NiSiTe [Pbca] by DFT (r2SCAN) -> shear modulus 69 GPa, Young's modulus 169 GPa
CsZn2SiAs3 [P42/mmc] by hybrid DFT (HSE06) -> calculated band gap 0.00 eV
Ca4DyO5 [I4/m] by r2SCAN, for the best-conducting or the mean polarisation -> energy of the lowest plasmon for the best-conducting or the mean polarisation 2.04 eV
PtSbAs [Pca21], temperature: 300 by hybrid DFT (HSE06) (remark: k-mesh untested) -> lattice thermal conductivity in its best direction at 300 K by the Boltzmann equation in HSE06 23.11 W/(m K), mean lattice thermal conductivity with one isotope of each element at 300 K by the Boltzmann equation in HSE06 22.84 W/(m K), lattice thermal conductivity along a at 300 K by the Boltzmann equation in HSE06 22.64 W/(m K), lattice thermal conductivity along b at 300 K by the Boltzmann equation in HSE06 22.10 W/(m K), lattice thermal conductivity along c at 300 K by the Boltzmann equation in HSE06 23.11 W/(m K)
NiPtO4 [P4122] by r2SCAN+U -> shear modulus 61 GPa, Young's modulus 155 GPa
monoclinic Cr3Te4 by DFT (r2SCAN) -> net moment 1.43 μB per atom [observed: saturation moment per atom = 0.857 μB (approximate, printed per Cr atom)]
Sr2YN2 [P-3m1] by DFT (r2SCAN) -> bulk modulus 48 GPa
SrIn2As2 [P63/mmc] by HSE06+D3 -> volume 27.0 Å³ per atom
clinopyroxene CaMnSi2O6 by r2SCAN+U (remark: without LO-TO splitting) -> top optical phonon 1056 cm⁻¹
Ba2Ca2Zn3As3F5 [P4/nmm] by DFT (r2SCAN) -> shear modulus 34 GPa, Young's modulus 88 GPa
MgSnAs8 [C2221] by r2SCAN+rVV10 -> net moment 0.00 μB per atom
Ag2Mg2CdSe4 [R-3m] by r2SCAN+rVV10 -> shear modulus 31 GPa, Young's modulus 82 GPa